First-principles data

Mo₄Ta₃Ti₂(110) slab (#139) by DFT (r2SCAN) => E_surf 2.49 J/m2
Pt₂ThZn₄(100) slab (#136) by DFT (r2SCAN) => E_surf 1.32 J/m2
Cu₂MgS₂Se₂Si (#5) by hybrid DFT (HSE06) => calculated E_g^dir 2.49 eV
B₅Ir₂Mo₂Pt (#38) by DFT (r2SCAN) => average volume per atom 10.9 Å3/atom
CaCu₃O₁₂Ru₄ (#204) by DFT (r2SCAN) => E_form -1.28 eV/atom
AsSc₂Si(101) slab (#63) by DFT (r2SCAN) => E_surf 0.95 J/m2
TiGeO3 (R-3) by optB86b-vdW => E_form -2.43 eV/atom
Pd₉SbTi₂ (#123) by DFT (r2SCAN) => calculated density 10.66 g/cc, E_compound − E_competing phases 22 meV atom⁻¹, cohesive energy (E_coh) 4.63 eV/atom, DOS at E_F 0.40 per eV per atom
Th5PSe4 (C2/m), (31-2) surface by DFT (r2SCAN) => vacuum work function 2.61 eV
Ge₂HfO₆ (#136) by hybrid DFT (HSE06) => calculated E_g^dir 4.49 eV
Bi₂Se(0001) slab (#164) by r2SCAN+rVV10 => E_surf 0.23 J/m2
IIn(010) slab (#63) by the study of adsorption in HSE06+D4 (starting from r2SCAN+rVV10's structures) => CO adsorption energy (HSE06+D4) -0.114 eV
Au₉NO₁₁Si₂ (#1) by DFT (r2SCAN) => modulus of rigidity 12 GPa, tensile modulus 33 GPa
B1 CZr(100) slab, slab: large by DFT (r2SCAN) => r2SCAN-calculated oxygen adsorption energy ΔE_O -0.304 eV
BiCaO₆SrY(112̄) slab (#2) by DFT (r2SCAN) => E_surf 1.23 J/m2
Cd₃₂FS₃₂ (#215), without spin polarization by DFT (r2SCAN) => average volume per atom 20.2 Å3/atom
NiS₄Y₅ (#12) by r2SCAN+rVV10 (remark: 81% if the elements aren't told apart) => largest {hkl} Wulff area fraction 53 %
Pb3(BO3)2 (C2/m) by r2SCAN+rVV10 => calculated band gap 3.06 eV
antiperovskite Sc3AlC (Pm-3m), (110) surface by DFT (r2SCAN) => vacuum work function 2.45 eV
Ga₁₅SbSe₃₂Te₈ (#82) by DFT (r2SCAN) => average volume per atom 27.2 Å3/atom
AgCu2AsS4 (I-42m) by an optimally tuned hybrid with spin-orbit coupling => calculated band gap 1.18 eV
DyZnPO (R-3m), (0001) surface by DFT (r2SCAN) (remark: 4f levels left out) => ionization potential 4.36 eV
ordered TiGe₀.₅Si₀.₅ (#11) by DFT (r2SCAN) => calculated density 5.31 g/cc, E_compound − E_competing phases 15 meV atom⁻¹, cohesive energy (E_coh) 5.18 eV/atom, DOS at E_F 0.24 per eV per atom
Sb₂Sc₃ (#129) by r2SCAN+rVV10 => calculated density 5.25 g/cc, E_compound − E_competing phases 21 meV atom⁻¹, cohesive energy (E_coh) 4.65 eV/atom, DOS at E_F 0.41 per eV per atom